Calculated properties

[r2SCAN+U+rVV10] MnWI5 (Cmme): maximum magnetic moment on an individual atom = 4.49 Bohr magnetons, μ_0M = 0.00 T, E(lowest non-FM order) − E(FM) = -111 meV per magnetic atom
[an optimally tuned hybrid (PBE-based)] cesium hexafluorozirconate (P6_3mc): optimally tuned short-range exact-exchange fraction = 42.0 %, quadratic spread of the Wannier function used to tune the functional = 1.25 Å²
[r2SCAN meta-GGA] K3Mn4O8 (C2/m): average volume per atom = 12.9 Å^3/atom
[r2SCAN meta-GGA] gadolinium diboride (C2/m): average volume per atom = 13.0 Å^3/atom
[PBEsol+DMFT at 600 K, paramagnetic] La2MnVO6 (C2/m), double counting: following, kelvin: 600: paramagnetic bandgap E_g calculated with DMFT = 0.9 eV, largest long-lived local moment along one axis in paramagnetic DMFT = 4.8 Bohr magnetons, largest unscreened (instantaneous) local moment along one axis within DMFT = 4.78 Bohr magnetons
[r2SCAN+rVV10] Bi2Sn2Ge5Te10 (R3m): density = 6.79 g/cc, energy relative to competing phases = 37 meV/atom, atomisation energy per atom = 3.16 eV per atom
[r2SCAN meta-GGA] Ba2GdBiO6 (Fm-3m): average volume per atom = 16.3 Å^3/atom
[r2SCAN meta-GGA] GdCo3NiB4 (Pmn2_1): maximum magnetic moment on an individual atom = 7.00 Bohr magnetons, μ_0M = 0.00 T, modulus of the electron spin polarization P(E_F) = 0.0 %, E(lowest non-FM order) − E(FM) = -22 meV per magnetic atom